DFT results

* Co diffusion along the Σ13 (431)[-111] symmetric tilt grain boundary in fcc Cu: r²SCAN (remark: this method missed its lab check; may depend on the cell's width) migration barrier of the Co interstitial or interstitialcy (along [-111]) 1.36 eV, migration barrier of the Co interstitial or interstitialcy (along [2-57]) 1.36 eV